When tetragonal Mn3Ge [I4/mmm] is calculated with r2SCAN+rVV10 (remark: not the ground state), the electronic DOS in a window of about ±0.2 eV centered on the Fermi energy is 0.620 states/eV per atom, the average electron speed at the Fermi level is 3.957 10⁵ m/s, the spin polarization P close to the Fermi level is -32.21 % and the highest spin magnetic moment among all atomic sites is 3.521 μ_B. As measured, it has an ordered moment of 1.9 μB (D0_22, for Mn, 298 K, composition Mn3.4Ge, site II).
We ran HSE06 on CsMgI3 [P63/mmc] and found that its calculated direct band gap is 4.280 eV. Experiment gives it a band gap of 4.8 eV (CsNiCl3 type, approximate value).
We ran BKS (force field) on beta-cristobalite silica [I-42d, tetragonal] ((001) in-plane biaxial strain of +1.6%) (remark: doubtful) and found that its energy relative to the unstrained structure is 3.650 meV per atom and its mean in-plane normal stress in the tension-positive convention is 2.155 GPa.
We ran PBEsol on Cu2InAlSeS3 [P1, triclinic] and found that its harmonic average of the effective mass of holes over crystal directions is 0.389 m_0, its Voigt–Reuss–Hill shear modulus is 29.23 GPa, its VRH Young's modulus is 78.05 GPa, its maximum zone-centre phonon frequency ω_max of the modelled cell is 415.6 cm^-1, its enthalpy of mixing ΔH_mix from the I-4 end members Cu2InAlS4 and Cu2InAlSe4 is 3.222 meV per atom and its Hill-averaged Poisson ratio is 0.335.
When LiTiNO [P-6m2] is calculated with PBEsol, the K0 is 185 GPa.
When KRbZnSnTe4 [I222, orthorhombic] is calculated with PBEsol, the formation enthalpy is -0.6 eV per atom.
When MgBeZn4Se2Te4 [Cm] is calculated with HSE06, the electron effective mass is 0.16 m_0.
When ScZr3 [P4/mmm] is calculated with r2SCAN, the lowest optical phonon frequency at Γ (imaginary shown as negative) is 87.09 cm^-1.